Calculated properties

Calculations on the (11-21) surface of ScFeGe in P-62m with BEEF-vdW, on RPBE's structures yield an E_ads(H) from BEEF-vdW of -0.86 eV, an E_ads(N) from BEEF-vdW of -1.38 eV and an E_ads(H) − E_ads(N) (BEEF-vdW) of 0.52 eV.
With BEEF-vdW, on RPBE's structures, we obtain for a (001)-oriented surface of Cs₂Rh₃S₆ in #12 an E_ads(H) from BEEF-vdW of 0.05 eV, an E_ads(S) from BEEF-vdW of -0.14 eV and an E_ads(H) − E_ads(S) (BEEF-vdW) of 0.19 eV.
Calculations on a (110)-oriented surface of TiW₃ in #225 with BEEF-vdW, on RPBE's structures yield an E_ads(H) from BEEF-vdW of -0.81 eV.
Calculations on a (0001)-oriented surface of Li₂NiSi in #194 (slab: large) with BEEF-vdW, on RPBE's structures yield an E_ads(H) from BEEF-vdW of -0.02 eV, an E_ads of CO (BEEF-vdW) of -0.96 eV and a difference in adsorption energies (H minus CO) at the BEEF-vdW level of 0.94 eV.
With BEEF-vdW, on RPBE's structures, we obtain for a (110)-oriented surface of Ni₃Ga₃Al₄ in #229 an E_ads(H) from BEEF-vdW of -0.26 eV, an E_ads of CO (BEEF-vdW) of -1.48 eV and a difference in adsorption energies (H minus CO) at the BEEF-vdW level of 1.23 eV.
Calculations on the (110) surface of Cu3PSe4 in P-43m with BEEF-vdW, on RPBE's structures yield an E_ads(H) from BEEF-vdW of -0.24 eV, an E_ads of CO (BEEF-vdW) of -0.56 eV and a difference in adsorption energies (H minus CO) at the BEEF-vdW level of 0.32 eV.
Calculations on the (121) surface of Hf3Cu4Si4 in Immm (slab: large) with BEEF-vdW, on RPBE's structures yield an E_ads(H) from BEEF-vdW of -0.25 eV.
With BEEF-vdW, on RPBE's structures, we obtain for a (111)-oriented surface of Ta₄Ni₂C in #227 an E_ads(H) from BEEF-vdW of -0.88 eV.
Calculations on the (010) surface of Cu2GeS3 in Imm2 with BEEF-vdW, on RPBE's structures yield an E_ads(H) from BEEF-vdW of 0.18 eV.
Calculations on a (011̄2)-oriented surface of CdNi₄O₈ in #166 with BEEF-vdW, on RPBE's structures yield an E_ads(H) from BEEF-vdW of -1.92 eV, an E_ads(O) from BEEF-vdW of 2.20 eV and an E_ads(H) − E_ads(O) (BEEF-vdW) of -4.12 eV.
With BEEF-vdW, on RPBE's structures, we obtain for the (010) surface of MoSiB in Cmcm (slab: large) an E_ads(H) from BEEF-vdW of 0.05 eV.
Calculations on a (010)-oriented surface of Ca₃Ni₂As₃ in #63 with BEEF-vdW, on RPBE's structures yield an E_ads(H) from BEEF-vdW of 0.05 eV, an E_ads(S) from BEEF-vdW of -1.70 eV and an E_ads(H) − E_ads(S) (BEEF-vdW) of 1.75 eV.
With BEEF-vdW, on RPBE's structures, we obtain for the (105) surface of V3Cr2 in I4/mmm (slab: large) an E_ads(H) from BEEF-vdW of -0.89 eV.
Calculations on a (001)-oriented surface of stannite Cu₂HgSnTe₄ with BEEF-vdW, on RPBE's structures (remark: relaxed again to a volume 10% larger than its try's) yield an E_ads(H) from BEEF-vdW of 1.15 eV, an E_ads(S) from BEEF-vdW of 0.45 eV and an E_ads(H) − E_ads(S) (BEEF-vdW) of 0.70 eV.
Calculations on a (010)-oriented surface of Zr₃GaC in #63 with BEEF-vdW, on RPBE's structures yield an E_ads(H) from BEEF-vdW of -0.63 eV.
With BEEF-vdW, on RPBE's structures, we obtain for a (101̄0)-oriented surface of Pt₉Cu₃B₅ in #189 (slab: large) an E_ads(H) from BEEF-vdW of -0.37 eV, an E_ads(S) from BEEF-vdW of -1.589 eV and an E_ads(H) − E_ads(S) (BEEF-vdW) of 1.21 eV.
Calculations on a (101̄1)-oriented surface of AlB₂ (aluminum diboride) in #191 (slab: large) with BEEF-vdW, on RPBE's structures yield an E_ads(H) from BEEF-vdW of -0.56 eV.
With BEEF-vdW, on RPBE's structures, we obtain for a (201)-oriented surface of ScTi₃N₄ in #65 (slab: large) an E_ads(H) from BEEF-vdW of 0.34 eV, an E_ads(N) from BEEF-vdW of 1.10 eV and an E_ads(H) − E_ads(N) (BEEF-vdW) of -0.758 eV.
Calculations on a (001)-oriented surface of Fe₇Co₄Ga in #2 with BEEF-vdW, on RPBE's structures yield an E_ads(H) from BEEF-vdW of -0.47 eV, an E_ads(Cl) from BEEF-vdW of -1.54 eV and an E_ads(H) − E_ads(Cl) (BEEF-vdW) of 1.08 eV.
Calculations on a (001)-oriented surface of ScZrPb in #129 with BEEF-vdW, on RPBE's structures yield an E_ads(H) from BEEF-vdW of 0.34 eV.
With BEEF-vdW, on RPBE's structures, we obtain for a (112)-oriented surface of Zr₂N in #141 (slab: large) an E_ads(H) from BEEF-vdW of -1.29 eV.
Calculations on a (131)-oriented surface of Hf₅TiN₆ in #12 with BEEF-vdW, on RPBE's structures yield an E_ads(H) from BEEF-vdW of -0.48 eV.
With BEEF-vdW, on RPBE's structures, we obtain for a (111)-oriented surface of Ta₄Ni₂N in #227 an E_ads(H) from BEEF-vdW of -0.88 eV.
With BEEF-vdW, on RPBE's structures, we obtain for the (101) surface of Cu2GeTe3 in Imm2 an E_ads(H) from BEEF-vdW of 0.18 eV.